In2Al3N5 (C2/m), +1% biaxial strain in the (001) plane / TM / directionally averaged hole effective mass (harmonic mean): 0.591 mₑ